Calculated properties

Compound & Symmetry & System & Functional & Energy relative to the wurtzite structure [meV/atom] \\
\hline
AlN & P63/mmc & started as NiAs type & PET-OMat-S (machine-learned potential) & 333.9 \\
hexagonal GaN & No. 194 & - & DFT (r2SCAN) & 619.9 \\
ZnO & P42/mnm & - & MACE-MPA-0 (machine-learned potential) & 29.44 \\